[HISS] •N≡Si2Ga dangling bond with an added H, near the interface of Si3N4 on polar-face Al0.25Ga0.75N, 1.1 Å inside a-Si3N4, from interface 1, the metal face (0001) of Al0.25Ga0.75N against Si3N4 (remark: one site in one model; a metastable level in HSE06; a lower structure may be missing; the carrier is trapped on other atoms nearby; the same calculation in HSE06 missed its lab check): transition level above valence band of Al0.25Ga0.75N (+1/0) = 1.11 eV